According to r2SCAN+rVV10, MgNiBr4 (space group C2/m) has a mass per unit volume of 4.47 g/cm³, an E_hull (compound itself excluded from the hull) of 12 meV atom⁻¹ and an atomization energy per atom of 3.28 eV atom⁻¹. At the r2SCAN level, hexagonal ZnZr4N3 (space group P63/mmc, no. 194) shows a volume of 14.1 Å³ per atom.